DFT results

PBEsol run on rhombohedral MoSiC2 (space group R3m), neutral native Si interstitial (Si_i), pure-element reservoirs, 28-atom supercell finished: defect formation enthalpy ΔH_f = 0.52 eV
PET-OMat-S (machine-learned potential) run on trigonal ZrTa2SiC4 (space group P3m1) finished: second-order elastic constant C44 = 40.24 GPa, ν_VRH = 0.348, v_L (polycrystal) = 5.678 km s⁻¹, shear sound speed (polycrystalline) = 2.739 km s⁻¹, Debye temperature (elastic) = 381.6 K
HSE06 run on trigonal LaAlWO6 (space group P312) finished: theoretical widest DOS gap near the Fermi level E_F = 4.656 eV, theoretical HOMO-LUMO energy gap ΔE_HL = 4.656 eV
optPBE-vdW run on tetragonal CaPdIn6 (space group P4/mmm) finished: V/N = 26.8 Å³ per atom
PET-OMat-S (machine-learned potential) run on Ta4WMn5 (space group P4/mmm), (101) surface, 11.8 Å film finished: γ_surf = 3.14 J/m²
r2SCAN+rVV10 run on rocksalt cadmium sulfide (space group Fm-3m), Cr on the Cd site (CrCd), 1 of 27 replaced (remark: doubtful: the moment doesn't fit the electron count, so bands are partly filled on this k-mesh) finished: total magnetization of the cell = 3.25 μB, maximum local spin moment = 3.197 μB
revTPSS run on hexagonal titanium ditelluride (space group P63mc), neutral interstitial H atom (H_i), 24-site supercell, μ_Te at the Te-rich limit (remark: doubtful: it includes the strain energy of another functional's geometry) finished: defect formation enthalpy ΔH_f = 0.80 eV
PBEsol run on rhombohedral Ir3Zn2(10-11) (space group R-3m), thickness t = 7.1 Å finished: electronic density of states near the Fermi level (within about 0.2 eV) = 0.935 states/eV per atom
HSE06 run on monoclinic La6PAs5(010) (space group C2/m), thickness t = 12.9 Å finished: CBM depth below vacuum = 3.43 eV
r2SCAN+D3(BJ) run on tetragonal IrPdZnSn (space group I-4m2), neutral antisite Zn on the Ir sublattice (ZnIr), simulation box of 32 atoms finished: electronic density of states near the Fermi level (within about 0.4 eV) = 0.385 states/eV per atom
PET-OMat-S (machine-learned potential) run on monoclinic La6CuSe5 (space group C2/m) finished: K_0 = 61 GPa
HSE06 run on orthorhombic Ca2VO4 (space group Pbam) finished: V/N = 11.8 Å³ per atom